Computed values

| compound | symmetry | case | functional | remark | E_form [eV] |
|---|---|---|---|---|---|
| Ca4MgS5 | Immm, no. 71 | neutral Ca(i) center, relative to the pure elements, supercell of 30 atoms | optB88-vdW | doubtful: it includes the strain energy of another functional's geometry | 2.3 |
| Ba2VN3 | Cmcm | neutral Ba vacancy, 36-atom cell, from the pure elements | r2SCAN+rVV10 | - | 5.0 |
| La4Pt | I4/m, no. 87 | neutral Vac(Pt) center, Pt-rich limit, 25-atom supercell | DFT-r2SCAN | - | 2.6 |
| Hf4Nb2TiC7 | Imm2, no. 44 | neutral Vac(C) center (site 6 of 7), relative to the pure elements, supercell of 28 atoms | SG4 | doubtful: it includes the strain energy of another functional's geometry | 0.6 |
| K2MgCoH6 | P-3, no. 147 | neutral H(i) center, relative to the pure elements, supercell of 30 atoms | DFT-PBEsol | - | -0.3 |
| Ca2PtAu | Amm2, no. 38 | neutral Vac(Ca) center (next to 3 Au and 4 Pt), relative to the pure elements, supercell of 24 atoms | PET-OMAD-S (machine-learned potential) | - | 3.1 |
| ordered Ge0.5Si3Sn0.5C3 | Cm, no. 8 | neutral Vac(Si) center (site 2 of 6), relative to the pure elements, supercell of 28 atoms | DFT-HSE06 | doubtful: it includes the strain energy of another functional's geometry | 0.7 |
| W3Mo3Pt2 | P-4m2 | neutral Pt vacancy (next to 4 Mo and 8 W), 32-atom cell, from the pure elements | MS1 | doubtful: it includes the strain energy of another functional's geometry | 4.8 |